Computed values

[ωB97M-V/SMD//B3LYP-D4] second transition state in the aqueous cleavage of the Ge-O bond of Ge(GeH3)3-OH (a cluster model of germanium) by acid hydrolysis with H3O⁺, 3 further explicit waters, etchant at 1 mol/L, associative path; at this point: Ge-O breaks and H transfer (remark: the vibrations don't confirm a saddle): Ge-O Wiberg bond order (bond to the leaving group) = 0.08, central Ge atomic charge (IAO) = 0.40 e, partial charge on the leaving oxygen from intrinsic atomic orbital analysis = -0.76 e
[ωB97M-V/SMD//B3LYP-D4] second intermediate along the pathway by which H3PO4 breaks the Ge–O bond of Ge(OH)3-OGe(OH)3 (a cluster representing GeO2) in water, 1 further explicit water, etchant at 1 mol/L, associative path; at this point: adduct: Ge-O Wiberg bond order (bond to the leaving group) = 0.72, central Ge atomic charge (IAO) = 1.75 e, partial charge on the leaving oxygen from intrinsic atomic orbital analysis = -0.94 e